Relaxed structures from a DFT study of randomly placed Ta atoms on Ir sites in Ir (Fm-3m); 12.0 per 100 lattice sites

They can include metastable forms, forms that only their symmetry keeps from distorting, and reference structures, such as a clean host or a free molecule. Many lattices were held, and may come from another functional. Learned potentials proposed many of the starting structures, and made any amorphous part.

A periodic cell (183 Ir and 25 Ta atoms), relaxed in PBEsol with the lattice free:
208
Lattice="3.864 -9.6672 9.6592 3.8606 -7.7328 -11.5884 13.5177 5.7997 0.0017" pbc="T T T"
Ir 3.868 -7.722 -11.575
Ir 5.775 -7.714 -9.666
Ta 7.78 -5.866 -9.653
Ir 17.319 -3.874 -9.657
Ir 9.682 -3.841 -9.68
Ir 15.404 -1.968 -9.704
Ir 11.587 -5.781 -9.647
Ir 13.486 -3.853 -9.647
Ta 5.787 -9.671 -7.87
Ir 9.632 -9.665 -7.701
Ir 7.714 -7.775 -7.702
Ir 11.58 -7.756 -7.733
Ir 3.846 -7.738 -7.726
Ir 5.809 -5.798 -7.732
Ir 9.688 -5.8 -7.733
Ir 13.522 -5.783 -7.71
Ir 17.395 -5.807 -7.715
Ir 7.724 -3.883 -7.708
Ta 11.591 -3.938 -7.682
Ir 15.463 -3.886 -7.683
Ir 13.507 -1.94 -7.741
Ir 15.437 0.055 -7.735
Ir 9.649 -11.606 -5.787
Ir 7.69 -9.695 -5.78
Ir 11.578 -9.644 -5.823
Ta 5.783 -7.786 -5.793
Ir 9.67 -7.739 -5.81
Ir 13.497 -7.721 -5.786
Ir 17.352 -7.704 -5.781
Ir 3.851 -5.809 -5.788
Ir 7.719 -5.804 -5.827
Ir 11.587 -5.821 -5.79
Ir 15.432 -5.838 -5.801
Ir 5.776 -3.89 -5.815
Ir 9.707 -3.862 -5.809
Ir 13.579 -3.888 -5.814
Ir 17.364 -3.874 -5.819
Ir 11.61 -1.955 -5.791
Ir 7.709 -1.925 -5.766
Ir 15.454 -1.886 -5.806
Ir 13.537 0.005 -5.828
Ta 5.799 -11.646 -5.731
Ir 7.741 -11.607 -3.855
Ir 11.583 -11.565 -3.897
Ir 15.442 -11.58 -3.872
Ir 5.761 -9.659 -3.858
Ir 9.674 -9.657 -3.869
Ir 13.526 -9.668 -3.871
Ir 7.768 -7.729 -3.901
Ir 15.439 -7.712 -3.891
Ir 19.303 -7.734 -3.869
Ta 5.804 -5.808 -3.876
Ir 9.658 -5.804 -3.882
Ir 13.51 -5.804 -3.857
Ir 17.378 -5.809 -3.862
Ir 7.699 -3.853 -3.862
Ir 11.593 -3.858 -3.871
Ir 3.897 -3.85 -3.878
Ir 5.783 -1.924 -3.87
Ir 13.529 -1.947 -3.9
Ir 7.744 -0.016 -3.915
Ir 11.626 -0.016 -3.871
Ir 15.441 -0.006 -3.863
Ir 13.55 1.915 -3.866
Ir 9.666 -13.521 -3.845
Ir 17.36 -9.648 -3.85
Ir 11.592 -7.752 -3.821
Ir 3.862 -7.726 -3.849
Ir 15.446 -3.878 -3.823
Ir 9.678 -1.952 -3.841
Ta 15.454 -13.606 -1.992
Ir 17.322 -11.598 -1.95
Ta 9.698 -3.971 -1.986
Ta 7.632 -1.849 -1.978
Ta 9.737 0.097 -1.994
Ir 9.642 -15.419 -1.902
Ir 11.563 -13.563 -1.89
Ir 7.716 -13.498 -1.929
Ir 5.795 -11.589 -1.907
Ir 9.721 -11.574 -1.937
Ir 13.508 -11.576 -1.907
Ta 7.731 -9.66 -1.933
Ir 11.554 -9.659 -1.915
Ta 19.314 -9.687 -1.913
Ir 15.446 -9.619 -1.906
Ir 9.677 -7.76 -1.911
Ir 13.542 -7.76 -1.932
Ir 5.785 -7.722 -1.923
Ir 17.365 -7.725 -1.919
Ir 3.838 -5.779 -1.946
Ir 7.705 -5.824 -1.917
Ir 11.607 -5.788 -1.933
Ta 15.426 -5.795 -1.926
Ir 1.921 -3.879 -1.921
Ta 5.733 -3.896 -1.873
Ir 13.525 -3.898 -1.933
Ir 17.379 -3.866 -1.94
Ir 3.849 -1.965 -1.946
Ir 15.411 -1.987 -1.895
Ir 11.535 -1.913 -1.919
Ir 5.747 -0.003 -1.901
Ir 13.559 0.009 -1.914
Ir 11.608 1.938 -1.939
Ir 13.552 3.883 -1.922
Ir 7.725 -15.476 0.014
Ta 9.616 -13.446 0.009
Ir 7.726 -11.609 -0.001
Ir 11.61 -11.596 0.004
Ta 15.452 -11.456 -0.001
Ir 5.762 -9.656 0.007
Ir 9.623 -9.669 0.001
Ir 13.521 -9.636 0.024
Ir 17.414 -9.644 0.001
Ta 3.86 -7.726 0.02
Ir 7.709 -7.729 -0.002
Ir 11.574 -7.708 0.02
Ir 15.421 -7.718 -0.012
Ir 19.343 -7.71 -0.007
Ir 5.792 -5.82 0.012
Ir 9.666 -5.804 0.023
Ir 13.514 -5.819 -0.008
Ir 17.382 -5.808 0.007
Ir 3.848 -3.869 0.021
Ir 11.595 -3.87 0.007
Ir 15.428 -3.873 0.04
Ir 7.791 -3.833 -0.048
Ir 5.824 -1.982 -0.01
Ir 1.957 -1.945 -0.009
Ir 13.513 -1.943 0.006
Ir 7.747 -0.079 -0.02
Ir 15.439 -0.061 -0.009
Ir 3.854 -0.007 0.015
Ir 11.612 -0.018 0.007
Ir 5.766 1.942 -0.034
Ir 13.525 1.968 0.014
Ta 11.571 3.87 -0.002
Ir 9.67 1.903 0.053
Ta 9.724 -1.938 0.155
Ir 9.669 -11.598 1.914
Ir 13.506 -11.626 1.927
Ir 7.747 -9.66 1.915
Ir 5.763 -7.755 1.929
Ir 13.542 -7.74 1.932
Ir 17.39 -7.72 1.918
Ir 3.856 -5.776 1.916
Ir 7.711 -5.796 1.94
Ir 15.473 -5.812 1.92
Ir 5.788 -3.867 1.93
Ir 9.658 -3.864 1.932
Ir 13.508 -3.881 1.938
Ir 17.374 -3.863 1.934
Ir 7.732 -1.956 1.923
Ir 11.628 -1.919 1.935
Ir 15.449 -1.933 1.939
Ir 5.793 0.009 1.932
Ir 9.656 0.007 1.939
Ir 13.541 0.02 1.936
Ir 11.581 1.913 1.935
Ir 7.72 -13.546 1.961
Ir 5.808 -11.567 1.963
Ir 11.606 -9.663 1.951
Ir 15.454 -9.679 1.982
Ir 9.651 -7.751 1.959
Ir 11.554 -5.79 1.965
Ir 1.907 -3.874 1.958
Ir 3.859 -1.941 1.951
Ir 7.701 -11.595 3.844
Ir 5.782 -9.677 3.849
Ir 11.58 -7.684 3.836
Ir 5.812 -5.818 3.849
Ir 13.517 -5.761 3.85
Ir 7.715 -3.882 3.846
Ta 13.532 -9.675 3.854
Ir 9.655 -9.62 3.852
Ir 3.874 -7.719 3.864
Ir 7.727 -7.736 3.874
Ir 15.446 -7.706 3.891
Ta 19.294 -7.729 3.851
Ir 9.66 -5.817 3.917
Ir 17.383 -5.809 3.877
Ir 11.594 -3.876 3.88
Ir 3.85 -3.843 3.894
Ir 15.431 -3.834 3.85
Ir 9.643 -1.94 3.861
Ir 13.525 -1.928 3.923
Ir 11.594 -0.07 3.884
Ir 15.451 0.003 3.87
Ir 5.783 -11.601 5.797
Ir 7.708 -9.67 5.802
Ir 5.822 -7.763 5.784
Ta 9.568 -7.797 5.792
Ir 13.512 -7.752 5.775
Ir 3.903 -5.786 5.779
Ir 7.725 -5.767 5.783
Ta 11.578 -5.804 5.834
Ir 15.477 -5.805 5.768
Ir 9.649 -3.874 5.785
Ta 17.377 -3.856 5.794
Ta 13.603 -3.801 5.818
Ir 11.552 -1.971 5.762
Ir 15.463 -1.915 5.797
Ir 5.769 -9.641 7.744
Ir 11.571 -7.765 7.717
Ir 3.875 -7.708 7.716
Ir 7.692 -7.7 7.737
Ir 9.635 -5.775 7.696
Ir 13.535 -5.814 7.736
Ir 15.485 -3.866 7.712

A periodic cell (183 Ir and 25 Ta atoms), relaxed in PBEsol with the lattice free:
208
Lattice="3.8642 -7.729 -11.5871 -11.5991 3.8649 -7.7273 7.7288 11.5899 -3.86" pbc="T T T"
Ir -0.024 5.847 -21.292
Ir -1.946 3.87 -21.247
Ir -3.867 3.867 -19.356
Ir -5.801 -1.94 -19.326
Ir -3.866 0.023 -19.311
Ir -1.966 1.93 -19.334
Ir -0.013 3.854 -19.308
Ir -1.908 5.773 -19.315
Ir 1.927 5.806 -19.317
Ir -0.009 7.73 -19.304
Ta -0.117 1.937 -17.482
Ir -5.803 -3.865 -17.387
Ir -7.737 -1.97 -17.372
Ir -3.924 -1.919 -17.429
Ir -5.785 0.011 -17.391
Ir -1.943 -0.016 -17.38
Ir -3.856 1.93 -17.354
Ir 3.837 1.953 -17.379
Ir 1.868 3.793 -17.369
Ir -1.948 3.857 -17.366
Ir 5.776 3.922 -17.379
Ir -3.891 5.829 -17.372
Ir 0.005 5.786 -17.39
Ta 3.847 5.786 -17.383
Ir -1.943 7.724 -17.406
Ir 1.953 7.716 -17.367
Ir -0.02 9.673 -17.377
Ir -1.964 -5.778 -15.464
Ir 1.907 -1.954 -15.457
Ir -1.954 -1.926 -15.453
Ir -7.695 0.001 -15.475
Ir 0.019 0.036 -15.512
Ir -1.948 1.939 -15.481
Ir 5.803 1.918 -15.481
Ir 7.735 3.866 -15.457
Ir -1.957 5.807 -15.455
Ir 1.921 5.811 -15.492
Ir 3.873 7.763 -15.465
Ir -3.851 -3.855 -15.429
Ir -0.018 -3.854 -15.406
Ir -5.797 -1.939 -15.448
Ir -3.864 -0.021 -15.431
Ir 3.897 0.031 -15.448
Ir -5.799 1.937 -15.44
Ir -3.87 3.867 -15.441
Ir 3.879 3.873 -15.449
Ta -0.08 3.986 -15.378
Ir -5.775 5.777 -15.433
Ir 5.821 5.822 -15.441
Ir 0.02 7.699 -15.449
Ir -3.87 7.773 -15.439
Ir -1.924 9.647 -15.445
Ir 1.931 9.643 -15.447
Ta 2.023 1.946 -15.328
Ir -0.01 1.918 -13.608
Ir -3.887 5.836 -13.566
Ir 3.887 5.787 -13.568
Ir -0.02 -5.812 -13.502
Ir -1.93 -3.869 -13.53
Ir 1.922 -3.881 -13.519
Ir -3.87 -1.944 -13.543
Ta 0.006 -1.914 -13.518
Ta 3.855 -1.935 -13.525
Ir -9.643 0.011 -13.518
Ir -5.811 -0.003 -13.534
Ir -1.94 0.009 -13.514
Ir 1.933 -0.027 -13.52
Ir 5.769 -0.037 -13.465
Ir -7.738 1.935 -13.54
Ir -3.921 1.939 -13.523
Ir 3.914 1.918 -13.48
Ir 7.731 1.94 -13.525
Ir -1.979 3.827 -13.507
Ir -5.799 3.866 -13.523
Ir 1.943 3.888 -13.544
Ir 5.821 3.854 -13.513
Ta 9.602 3.866 -13.459
Ir -0.035 5.819 -13.485
Ir 7.728 5.814 -13.481
Ir -5.804 7.743 -13.523
Ir -1.937 7.724 -13.536
Ta 1.926 7.721 -13.494
Ir 5.79 7.745 -13.51
Ir -0.028 9.64 -13.538
Ir 3.818 9.624 -13.497
Ir -3.858 9.673 -13.513
Ir -1.95 11.61 -13.508
Ta 1.992 1.925 -11.676
Ir 1.939 -5.79 -11.557
Ir 3.87 -3.87 -11.627
Ir -0.027 -3.833 -11.585
Ir 1.933 -1.96 -11.575
Ir 5.821 -1.95 -11.564
Ir -1.956 -1.92 -11.601
Ir -7.713 -0.038 -11.562
Ir -3.874 -0.014 -11.604
Ir -0.016 0.033 -11.612
Ir 3.878 -0.01 -11.56
Ir -9.652 1.939 -11.582
Ir -5.797 1.909 -11.586
Ir -1.969 1.922 -11.578
Ir -0.001 3.831 -11.615
Ir 7.735 3.832 -11.587
Ir -7.697 3.882 -11.614
Ir -3.886 3.857 -11.575
Ir 3.885 3.888 -11.587
Ta 5.744 5.746 -11.59
Ir -5.803 5.8 -11.598
Ir -1.97 5.798 -11.605
Ir 9.677 5.803 -11.579
Ir -3.872 7.709 -11.566
Ir 3.849 7.742 -11.608
Ta 7.785 7.794 -11.56
Ir -5.779 9.679 -11.578
Ir -1.941 9.674 -11.575
Ir 1.888 9.672 -11.618
Ir -3.897 11.595 -11.589
Ir 0.031 11.565 -11.572
Ir -1.918 13.483 -11.558
Ir 5.832 1.927 -11.549
Ir 1.94 5.801 -11.531
Ir -0.026 7.756 -11.53
Ir 1.941 -3.862 -9.663
Ir -5.794 0.022 -9.684
Ir -1.934 -0.01 -9.654
Ir 1.926 -0.017 -9.691
Ir -7.741 1.934 -9.68
Ta -3.862 1.913 -9.66
Ta -0.066 1.884 -9.672
Ir -9.64 3.845 -9.661
Ir -5.804 3.878 -9.675
Ir -1.929 3.866 -9.687
Ir -7.713 5.798 -9.653
Ir -3.894 5.816 -9.688
Ta -0.061 5.768 -9.735
Ir 7.735 5.777 -9.687
Ta 2.004 7.782 -9.672
Ir -0.007 9.632 -9.672
Ir -3.885 9.688 -9.654
Ir 3.857 9.665 -9.656
Ir 0.001 -1.944 -9.627
Ir 3.915 -1.938 -9.638
Ir 5.806 0 -9.649
Ir 3.876 1.931 -9.633
Ir 1.918 3.828 -9.626
Ir 5.784 3.84 -9.641
Ir 3.886 5.794 -9.625
Ir -5.82 7.697 -9.649
Ir -1.968 7.73 -9.646
Ir 5.797 7.721 -9.632
Ir -1.909 11.606 -9.635
Ir 1.92 11.617 -9.626
Ir -0.023 13.525 -9.629
Ir 0.001 0.019 -7.75
Ir -1.949 1.946 -7.771
Ta -11.523 3.85 -7.783
Ir 0.03 7.724 -7.761
Ta 7.829 7.675 -7.807
Ta 5.729 9.762 -7.768
Ir 1.973 -1.96 -7.744
Ir -1.937 -1.916 -7.716
Ir -3.887 -0.02 -7.722
Ta 3.882 0.002 -7.726
Ir -5.806 1.898 -7.735
Ir 1.922 1.941 -7.716
Ir 3.841 3.843 -7.735
Ta -7.741 3.857 -7.718
Ir -3.885 3.852 -7.737
Ir -5.795 5.785 -7.701
Ir -1.96 5.759 -7.748
Ir 1.891 5.791 -7.742
Ir 5.808 5.81 -7.705
Ir -3.864 7.745 -7.708
Ir 3.904 7.747 -7.692
Ir -1.942 9.633 -7.697
Ir 1.946 9.663 -7.737
Ir -0.013 11.556 -7.698
Ir 3.834 11.612 -7.721
Ta -0.007 3.869 -7.572
Ir 0.026 -1.937 -5.752
Ir -1.89 0.033 -5.811
Ir 1.933 -0.013 -5.787
Ta -3.876 1.936 -5.811
Ir 0.011 1.904 -5.783
Ir 3.909 1.938 -5.771
Ir 1.966 3.81 -5.753
Ir -5.833 3.858 -5.799
Ir -1.973 3.881 -5.782
Ir -3.905 5.821 -5.786
Ir 0.066 5.811 -5.791
Ir 3.894 5.773 -5.811
Ta -1.868 7.613 -5.849
Ir 1.948 7.733 -5.803
Ir 3.883 9.642 -5.762
Ir 7.72 9.603 -5.834
Ir 5.782 11.604 -5.785
Ta 5.745 7.68 -5.683
Ir -1.936 1.929 -3.862
Ta 1.943 1.928 -3.871
Ir -0.007 3.88 -3.892
Ir 1.947 5.773 -3.862
Ir 3.826 7.713 -3.861
Ir -0.028 0 -3.814
Ir 3.893 3.888 -3.833
Ir 5.796 9.694 -3.848
Ir 3.84 5.793 -1.954
Ir 0.026 1.938 -1.912
Ir 1.944 3.855 -1.928

A periodic cell (183 Ir and 25 Ta atoms), relaxed in PBEsol with the lattice free:
208
Lattice="-0.0018 11.5916 -7.7241 -0.0035 -7.7275 -11.5856 -15.4645 -0.0004 -0.0044" pbc="T T T"
Ir -3.837 3.847 -19.274
Ir -11.647 3.872 -19.281
Ir -7.686 1.895 -17.377
Ir -3.862 1.934 -17.393
Ir -11.623 1.956 -17.426
Ir -9.665 3.848 -17.399
Ir -13.605 3.886 -17.403
Ir -5.775 3.885 -17.364
Ir -1.901 3.852 -17.392
Ta -0.01 1.835 -17.296
Ir -1.975 -1.892 -15.462
Ir -11.612 0.016 -15.462
Ir -7.723 0.008 -15.461
Ir -0.008 3.876 -15.457
Ir -13.554 5.795 -15.468
Ir -9.6 -1.925 -15.437
Ir -5.797 -1.91 -15.421
Ir -3.871 -0.002 -15.448
Ir -0.009 0.012 -15.42
Ir -13.543 1.947 -15.397
Ir -9.709 1.936 -15.441
Ir -5.78 1.929 -15.443
Ir -1.936 1.939 -15.427
Ir -11.611 3.833 -15.42
Ir -7.732 3.834 -15.431
Ir -3.864 3.846 -15.442
Ir -9.637 5.767 -15.437
Ir -5.825 5.82 -15.412
Ir -1.954 5.762 -15.429
Ta -11.606 -1.834 -13.607
Ir -9.688 7.704 -13.552
Ir -5.796 -3.852 -13.522
Ir -1.929 -3.855 -13.545
Ir -13.554 -3.809 -13.513
Ir -9.661 -3.837 -13.511
Ir -7.735 -1.953 -13.529
Ir -15.462 -1.943 -13.496
Ir -3.844 -1.922 -13.507
Ir -13.564 0 -13.511
Ir -9.658 0.013 -13.526
Ir -5.779 0.007 -13.507
Ir -1.944 0.003 -13.512
Ir -11.611 1.889 -13.492
Ir -3.848 1.907 -13.515
Ta -7.726 1.965 -13.52
Ir -0.037 1.963 -13.505
Ir -5.776 3.841 -13.521
Ir -13.535 3.852 -13.515
Ir -9.687 3.909 -13.49
Ir -1.947 3.858 -13.518
Ir -11.651 5.792 -13.512
Ta -7.66 5.752 -13.515
Ir -3.822 5.784 -13.524
Ir -0.023 5.798 -13.488
Ir -5.818 7.727 -13.511
Ta -13.607 -5.799 -11.675
Ir -9.687 -5.767 -11.576
Ir -5.798 -5.819 -11.579
Ta -1.988 -5.699 -11.581
Ir -3.845 -3.862 -11.632
Ir -15.462 -3.84 -11.581
Ta -11.53 -3.804 -11.602
Ir -13.497 -1.895 -11.588
Ir -9.68 -1.877 -11.565
Ir -5.821 -1.91 -11.606
Ta -1.946 -1.937 -11.576
Ir -11.631 0.024 -11.566
Ir -7.707 0.047 -11.615
Ir -3.847 0.024 -11.577
Ir -0.027 -0.01 -11.603
Ir -13.54 1.915 -11.592
Ir -9.671 1.943 -11.592
Ir -5.79 1.94 -11.581
Ir -1.915 1.93 -11.594
Ir -3.889 3.841 -11.598
Ir -11.602 3.854 -11.596
Ir -7.705 3.888 -11.589
Ir -0.005 3.856 -11.578
Ir -13.569 5.763 -11.591
Ir -5.775 5.777 -11.632
Ir -1.95 5.798 -11.594
Ir -15.461 7.715 -11.641
Ir -11.608 7.709 -11.592
Ir -7.719 7.726 -11.574
Ir -3.864 7.678 -11.572
Ta -7.738 -3.841 -11.549
Ta -9.735 5.819 -11.526
Ir -15.457 -5.801 -9.682
Ir -7.737 -5.788 -9.7
Ir -3.859 -5.786 -9.66
Ir -13.501 -3.903 -9.692
Ir -5.756 -3.864 -9.663
Ir -11.645 -1.947 -9.675
Ir -3.845 -1.942 -9.679
Ir -5.798 0.01 -9.657
Ta -7.791 1.919 -9.714
Ir -0.013 1.927 -9.652
Ir -9.681 3.845 -9.662
Ir -5.794 3.858 -9.651
Ir -1.937 3.862 -9.671
Ir -15.457 5.77 -9.66
Ir -11.639 5.802 -9.667
Ir -13.569 7.725 -9.68
Ir -5.79 7.702 -9.687
Ir -1.941 7.712 -9.652
Ir -3.864 9.646 -9.669
Ir -0.016 9.619 -9.671
Ir -11.603 9.651 -9.673
Ir -7.758 9.665 -9.652
Ir -1.94 -3.86 -9.646
Ir -9.716 -3.833 -9.642
Ir -7.705 -1.921 -9.636
Ir -0.025 -1.917 -9.635
Ir -13.54 0.001 -9.641
Ir -9.673 0.002 -9.644
Ir -1.935 -0.004 -9.648
Ir -3.848 1.936 -9.634
Ir -11.622 1.955 -9.604
Ir -13.544 3.872 -9.628
Ir -7.738 5.782 -9.623
Ir -3.824 5.796 -9.632
Ir -9.654 7.711 -9.63
Ta -11.553 -5.87 -9.536
Ta -7.724 -3.878 -7.91
Ir -3.88 -0.018 -7.771
Ta -0.047 11.496 -7.818
Ir -11.614 -3.862 -7.702
Ir -3.846 -3.861 -7.71
Ir -0.024 -3.881 -7.738
Ir -13.539 -1.935 -7.73
Ir -9.682 -1.94 -7.725
Ir -5.825 -1.928 -7.697
Ir -1.919 -1.926 -7.711
Ir -11.589 0.017 -7.724
Ir -0.005 0.004 -7.718
Ir -7.72 0.05 -7.703
Ir -13.564 1.934 -7.743
Ir -9.619 1.919 -7.732
Ta -5.72 1.937 -7.679
Ir -1.955 1.953 -7.722
Ta -0.08 3.82 -7.738
Ir -11.605 3.87 -7.722
Ir -7.722 3.882 -7.75
Ir -3.86 3.874 -7.726
Ir -9.706 5.791 -7.709
Ir -5.778 5.79 -7.716
Ir -1.901 5.8 -7.726
Ta -13.485 5.865 -7.717
Ir -11.59 7.727 -7.74
Ir -7.725 7.687 -7.731
Ir -3.899 7.725 -7.733
Ir -0.028 7.697 -7.71
Ta -5.782 9.644 -7.725
Ir -13.59 9.654 -7.682
Ir -9.619 9.673 -7.687
Ir -1.951 9.672 -7.719
Ir -7.697 11.544 -7.743
Ta -7.691 -1.989 -5.858
Ir -13.529 -3.865 -5.808
Ir -1.957 -3.873 -5.808
Ir -11.601 -1.902 -5.783
Ir -3.846 -1.923 -5.807
Ir -0.011 -1.946 -5.818
Ir -13.547 0.012 -5.781
Ir -9.616 -0.04 -5.76
Ir -5.755 -0.021 -5.781
Ir -1.946 0.003 -5.805
Ir -11.646 1.933 -5.802
Ir -7.756 1.93 -5.773
Ir -3.859 1.95 -5.792
Ir -0.01 1.925 -5.767
Ir -13.549 3.877 -5.82
Ir -9.668 3.868 -5.805
Ir -5.78 3.851 -5.805
Ir -1.936 3.861 -5.767
Ir -11.58 5.773 -5.772
Ir -7.715 5.799 -5.812
Ir -3.897 5.787 -5.799
Ir -0.016 5.788 -5.846
Ir -13.51 7.74 -5.781
Ir -5.786 7.732 -5.791
Ir -1.942 7.732 -5.787
Ta -9.669 7.752 -5.799
Ir -1.928 -1.953 -3.896
Ir -13.59 -1.933 -3.904
Ir -11.588 -0.007 -3.895
Ir -3.881 0.002 -3.883
Ir -1.932 1.899 -3.88
Ta -9.745 1.978 -3.861
Ir -5.807 1.958 -3.893
Ir -11.599 3.863 -3.881
Ir -7.717 3.874 -3.886
Ir -3.86 3.91 -3.852
Ir -0.011 3.899 -3.898
Ir -13.549 5.823 -3.897
Ta -9.771 -2.007 -3.799
Ir -5.79 -1.93 -3.838
Ta -0.055 -0.079 -3.846
Ta -7.606 0.036 -3.808
Ta -13.463 1.998 -3.842
Ir -9.656 0.042 -1.964
Ir -7.696 1.926 -1.958
Ir -13.511 -0.045 -1.947
Ir -5.744 0.01 -1.916
Ir -1.967 -0.002 -1.937
Ir -11.6 1.924 -1.905
Ir -3.859 1.932 -1.948
Ir -0.032 1.948 -1.95
